First-principles data

Task: estimate the r²SCAN+rVV10 with HSE06 band edges result for molybdenum(110) (Im3̄m)/calcium fluoride (111) (Fm3̄m), coincidence cell 3 (remark: this method failed a lab check: a barrier's change between two metals on one substrate).
Answer: n-type barrier height 3.12 eV and p-type barrier height 6.38 eV